First-principles data

Within SG4, Cr3V3Ge2 (Pmm2, no. 25) is found to have a density of states within about 0.2 eV of the Fermi level of 0.484 states/eV per atom.